Simulation summary

When the reaction Ru(dmbd)(CO)3 → RuC9H10O3(NH2)* (in which the surface's Si-N bond parts, with what it took from the surface in brackets; Ru(dmbd)(CO)3 = tricarbonyl(2,3-dimethylbutadiene)ruthenium) at a full inhibitor layer of butanal (bound by butanal → C4H8O*; 0.9 per nm²) on amorphous Si3N4 with 4.3 NH2 and 4.3 NH per nm² (1.16 nm² cell) is calculated with optB88-vdW//r2SCAN+rVV10 (remark: not checked against measurements; its edge-sharing tetrahedra may be unusually reactive; one patch of a glass that a learned potential made; the slab has a lower form), the transition-state level, with the zero of energy at the separated reactants is 0.43 eV, the ΔE‡ (from the adsorbed state) is 1.41 eV, the inhibitor-induced shift in transition-state energy (inhibited minus uninhibited surface, each at its best site) is -0.42 eV and the reaction energy before product desorption, relative to the separated reactants is -0.05 eV.

We ran r2SCAN+rVV10 on the reaction MoCp2H2 → C10H11Mo* + H* (by C-H scission; MoCp2H2 = bis(cyclopentadienyl)dihydridomolybdenum) at a full inhibitor layer of acetic acid (bound by AcOH → C2H3O2* + ½ H2; 7.4 per nm²), less one molecule per cell, on clean W(110) (1.48 nm² cell) (remark: not checked against measurements; a higher saddle may lie on the way) and found that its transition-state level, with the zero of energy at the separated reactants is 2.98 eV and its ΔE‡ (from the adsorbed state) is 3.42 eV.

We ran optB88-vdW//r2SCAN+rVV10 on the reaction [C8H11O2Si]* + Mo(CO)6 → [C8H11O2Si]Mo(CO)5* + CO at a full inhibitor layer of trimethoxy(phenyl)silane (bound by SiPh(OMe)3 + H* → SiC8H11O2* + CH4O; 2.1 per nm²) on amorphous SiO2 film surface with an areal OH density of 4.1/nm² (1.45 nm² cell) (remark: not checked against measurements; one patch of a glass that a learned potential made; the slab has a lower form) and found that its transition-state level, with the zero of energy at the separated reactants is 0.41 eV, its ΔE‡ (from the adsorbed state) is 1.23 eV, its reaction energy before product desorption, relative to the separated reactants is -0.04 eV and its net reaction energy with reactants and products at infinite separation is 0.27 eV.

We ran r2SCAN+rVV10 on the reaction HfCp(NMe2)3 → C11H22HfN3* + H* (by C-H scission; HfCp(NMe2)3 = (cyclopentadienyl)tris(dimethylamido)hafnium) at a full inhibitor layer of C6H6 (bound by C6H6 → C6H6*; 2.5 per nm²) on clean Ru(0001) (1.57 nm² cell) (remark: not checked against measurements; the inhibitors move aside, over an unknown barrier) and found that its transition-state level, with the zero of energy at the separated reactants is 1.01 eV, its ΔE‡ (from the adsorbed state) is 1.83 eV and its inhibitor-induced shift in transition-state energy (inhibited minus uninhibited surface, each at its best site) is 4.06 eV.